amorphous In-Ga-Zn oxide (In:Ga:Zn = 2:1:3), O atom (of a hydroxyl; neighbours Zn at 2.06 Å (which has 4 O), In at 2.08 Å (5 O), Zn at 2.14 Å (5 O); H at 1.037 Å; 1.04 Å from the defect) at interstitial H (charge +1; as a hydroxyl; nearest metals In at 2.4 Å, Zn at 2.4 Å, Zn at 2.5 Å, Zn at 2.6 Å and Zn at 2.7 Å), 1 eV broadening, energy scale calibrated to ZnO's measured peak; r2SCAN with half a core hole (remark: not checked against measurements; a learned potential made the glass); O K-edge XANES peak height (absolute cross section, peak 1 of 2): 1.01 Mb; cross section at the 2nd of 2 maxima in the O K-edge NEXAFS: 1.31 Mb
low-density amorphous structure of InGaZnO4 at 4.75 grams per cubic centimetre, O atom (neighbours In at 2.07 Å (which has 5 O), In at 2.12 Å (5 O), In at 2.16 Å (5 O)), defect-free, melt-quenched sample 8, broadened by 1 eV, energy scale aligned to the experimental peak of ZnO; r2SCAN with a full core hole (remark: not checked against measurements; a learned potential made the glass); O K-edge XANES peak height (absolute cross section, peak 1 of 3): 0.95 Mb; cross section at the 2nd of 3 maxima in the O K-edge NEXAFS: 0.68 Mb; maximum cross-section of the 3rd of 3 peaks in the O K-edge absorption spectrum: 0.76 Mb